Cr3Pt3Au2 (space group Cmmm); DFT-PBEsol (remark: not the ground state; doubtful: the cell and its end members may not have kept one structure); energy of mixing from Cr3Pt5 and Cr3Au5 in the Cmmm structure: 123.2 meV/atom